{"compound": "amorphous In-Ga-Zn-O (In:Ga:Zn = 1:1:4)", "system": "O atom (neighbours Zn at 1.90 Å (which has 4 O), Zn at 2.05 Å (5 O), In at 2.11 Å (5 O); 2.38 Å from the defect) at interstitial H (charge 0; as H on metal; nearest metals Zn at 1.8 Å, Zn at 1.8 Å, Ga at 3.1 Å, In at 3.1 Å and Zn at 3.2 Å)", "method": "r²SCAN", "remark": "a learned potential made the glass; the structure isn't a minimum in HSE06; this form is never the stable one in HSE06", "isotropic hyperfine interaction constant of the ¹⁷O nucleus [MHz]": -40.0, "smallest-magnitude principal value of the ¹⁷O hyperfine tensor [MHz]": -10.0, "¹⁷O hyperfine tensor eigenvalue of second-largest magnitude [MHz]": -10.0, "largest-magnitude principal component of the oxygen-17 hyperfine interaction [MHz]": -99.0}
{"compound": "near-interface Si dangling bond backed by three C, SiO2 on the polar faces of 4H-SiC, model 3", "system": "0.6 Å into the 4H-SiC from interface 1, the Si face, (0001), of 4H-SiC against SiO2, total charge 0, reaction: Si• + H2 → Si-H + H", "method": "HISS", "remark": "one path at one site in one model; the released atom ends up bonded, not free; the reactants have a lower arrangement; the same calculation in HSE06 missed its lab check", "barrier for the forward reaction [eV]": 0.59, "ΔE = E_final − E_initial [eV]": -2.02}
{"compound": "elementary step CpAl(CH3CH(CH2)CH3)2* → CpAl(CH3CH(CH2)CH3)* + CH3CH(CH2)CH3* over Al3Sc(111) with mixed Al/Sc termination", "method": "harmonic transition-state theory on RPBE//rev-vdW-DF2", "log10 of the backward rate constant in site⁻¹ s⁻¹ at 300 °C and unit coverages": 4.7, "log10 γ at 300 °C, γ = reaction probability per gas-surface collision": -16.0}
{"compound": "a regular B-N bond near the interface of h-BN on monolayer WSe2", "system": "1.9 Å into the h-BN from interface 1, total charge 0, reaction: among the atoms of B-N + H2, a step that breaks H-H and forms B-H and N-H", "method": "RPBE", "remark": "one path at one site in one model; a more direct path may be much lower; may include a change elsewhere in the stack; not checked against measurements", "barrier for the forward reaction [eV]": 1.78, "activation energy of the reverse reaction [eV]": 0.51}
{"compound": "the aqueous cleavage of the Si-H bond of Si(OH)-H on an edge of a ten-atom cage cut from silicon and capped with H, as on a (100) face (a cluster model of silicon) by F⁻", "system": "3 further explicit waters, etchant at 1 mol/L, associative path", "method": "ωB97M-V/SMD//B3LYP-D4", "remark": "this method missed its lab check; the change with temperature is unreliable", "Gibbs free energy of activation ΔG‡ at 80 °C for the greatest climb from the reactants or any previously reached minimum [kJ/mol]": 98.6, "log10 of the Eyring rate constant per bond (s⁻¹) at 80 °C and 1 M etchant": -1.7}
{"compound": "pristine NiAl (110) facet", "system": "O atom (bonded to C; one of 4 alike) of intact adsorbed Cr(CO)6, θ = 1.08 nm⁻²", "method": "RPBE ΔSCF on r²SCAN+rVV10 geometries", "remark": "not checked against measurements; at best metastable, as a reacted form is lower; a charge-transfer final state, so the main line may lie higher", "BE(O 1s) + Φ(adsorbate-free surface) − BE(O 1s, O bonded to C in Cr(CO)6 gas) [eV]": -2.07}
{"compound": "a regular O atom near the interface of amorphous Al2O3 on ZnO(11-20)", "system": "0.8 Å into the amorphous Al2O3 from interface 2, total charge +1, reaction: O-H → H on another O, sought towards the channel's middle", "method": "r²SCAN + harmonic transition-state theory", "remark": "one path at one site in one model; the products have a lower arrangement; only H's modes are counted; no tunnelling; not checked against measurements", "deuterium kinetic isotope effect (kH/kD) for the backward reaction at 125 °C": 3.7, "deuterium kinetic isotope effect (kH/kD) for the backward reaction at 400 °C": 2.3}
{"compound": "amorphous InGaZnO4 (a-InGaZnO4)", "system": "O atom (bonded to 1 In, 1 Ga and 1 Zn; 3.58 Å from the defect) at an O vacancy holding one H (charge +1; as H on metal; the missing O was bonded to 1 In, 1 Ga and 1 Zn; nearest metals Zn at 2.0 Å, Ga at 2.0 Å, In at 2.5 Å, Ga at 2.7 Å and Ga at 3.1 Å)", "method": "HSE06 on r²SCAN geometries", "remark": "such values missed their lab check; a learned potential made the glass", "¹⁷O C_Q [MHz]": 5.17}
{"compound": "SiBr3Cl* → SiBr2Cl* + Br* on the Si-terminated tetragonal WSi2(112) surface", "method": "rev-vdW-DF2", "breaking Si-Br bond distance at the TS [angstrom]": 2.29, "ν‡ (magnitude of the imaginary frequency, fixed slab) [cm⁻¹]": 77, "net Bader charge of the adsorbate at the transition state [e]": -0.26, "ΔZPE‡ (forward) [eV]": -0.02}
{"compound": "rock salt AlN with Zn on 8.33% of the cation sites and Ti on 8.33% of the cation sites", "system": "stress-free, one quasi-random Al40Zn4Ti4N48 cell", "method": "GGA-PBEsol", "remark": "the same calculation in r2SCAN+rVV10 missed its lab check", "total energy relative to the wurtzite structure [meV per formula unit]": 186.5}
{"compound": "amorphous In-Ga-Zn oxide (In:Ga:Zn = 1:2:1)", "system": "In atom (bonded to 4 O and 1 H; to 5 O without the defect; 1.93 Å from the defect) at an O vacancy holding one H (charge +1; as H on metal; the missing O was bonded to 1 In, 1 Ga and 1 Zn; nearest metals Ga at 1.8 Å, In at 2.1 Å, Zn at 2.5 Å, Ga at 2.8 Å and Zn at 3.4 Å)", "method": "HSE06 on r²SCAN geometries", "remark": "such values missed their lab check, which had only other elements; a learned potential made the glass", "C_Q (e²qQ/h) of ¹¹⁵In [MHz]": 43}
{"compound": "reactant complex (RC) for ScCl3 + (CH3)3CNH2 → Sc((CH3)3CNH)Cl2 + HCl (protolysis, gas phase)", "system": "multiplicity = 1", "method": "r²SCAN-D4//ωB97X-D3(BJ)", "remark": "not checked against measurements", "enthalpy at 298 K with respect to the infinitely separated reactants [kJ/mol]": -170.3}
{"compound": "step NH3* + Br* → NH2* + HBr* on the Al-terminated γ-TiAl(110) surface", "method": "RPBE//rev-vdW-DF2", "remark": "not checked against measurements", "ΔE of reaction with adsorbates at infinite separation [eV]": 1.10}
{"compound": "reaction RhCp(CO)2* → Rh(cyclo[CCHCHCHCH])(CO)2* + H* on Rh(211)", "method": "harmonic transition-state theory on optB88-vdW//rev-vdW-DF2", "remark": "the same calculation in rev-vdW-DF2 missed its lab check on barriers; a bond is so stretched that an adsorbate may be little more than its pieces; the barrier may be too low, as DFT didn't follow the whole path; it probably has a faster way to split", "base-10 logarithm of the forward reaction rate constant in s⁻¹ at 200 °C": 8.0, "base-10 logarithm of the forward reaction rate constant in s⁻¹ at 300 °C": 8.9, "base-10 logarithm of the forward reaction rate constant in s⁻¹ at 400 °C": 9.5}
{"compound": "a-WO3 with 4.1 OH/nm² (W native oxide model)", "system": "reaction C2H3O2* + H2O → AcOH + OH* at a full inhibitor layer of acetic acid (bound by AcOH + OH* → C2H3O2* + H2O; 3.4 per nm²), simulation cell cross-section 1.46 nm²", "method": "r²SCAN+rVV10", "remark": "one patch of a glass that a learned potential made", "dTS(H–O) of the bond formed in the reaction [angstrom]": 1.40, "dTS(O–W) of the bond formed in the reaction [angstrom]": 2.05, "dTS(O–H) of the bond cleaved in the reaction [angstrom]": 1.05, "dTS(O–W) of the bond cleaved in the reaction [angstrom]": 2.66, "lower bound on ν_imag of the transition state [cm⁻¹]": 196, "ZPE contribution to the energy of the transition state measured from the separated reactants [eV]": 0.08}
{"compound": "isolated neutral Cl–La atom pair", "system": "lowest electronic state found, head-on collision, vs. center-of-mass energy", "method": "scalar-relativistic MP2", "remark": "not checked against measurements", "turning-point distance for a collision energy of 1 eV [angstrom]": 1.848, "turning-point distance for a collision energy of 3 eV [angstrom]": 1.787, "turning-point distance for a collision energy of 10 eV [angstrom]": 1.643, "turning-point distance for a collision energy of 30 eV [angstrom]": 1.431, "turning-point distance for a collision energy of 100 eV [angstrom]": 1.139, "turning-point distance for a collision energy of 300 eV [angstrom]": 0.853}